DFT results

RPBE on rescaled r2SCAN geometries predicts that the V_Pd–Cl complex in Pd2Si (#189) (the lowest of the inequivalent Pd sites, Cl next to 6 Pd and 5 Si, host Si displaced off the lattice sites) (remark: not checked against measurements) has an interstitial Cl–vacancy binding energy without zero-point correction (positive = attractive) of 1.24 eV and a vacancy trap binding energy for the chlorine interstitial (attraction positive, r2SCAN ZPVE included) of 1.24 eV.